Compound & Symmetry & System & Functional & Result \\
\hline
Mn2Ru3Al4 & P-3m1 & (10-13) surface & DFT (r2SCAN) & surface formation energy 1.89 J/m² \\
LuHfN2 & R-3m & - & DFT (r2SCAN) & shear modulus of elasticity 179 GPa; elastic modulus 428 GPa \\
NaSi2N3 & Cmc21 & (110) surface & DFT (r2SCAN) & surface formation energy 1.56 J/m² \\
Nd5Si3C & P63/mcm & (10-12) surface & DFT (r2SCAN) & surface formation energy 0.78 J/m² \\